the FeW3(110) surface (space group #225) (4.4 Å thick film) was studied in DFT-PBEsol, where its average DOS within approximately ±0.2 eV of the Fermi level equals 1.182 states/eV per atom, its spin polarization P close to the Fermi level equals 26.81 % and its max. atomic spin moment ms equals 1.512 μB.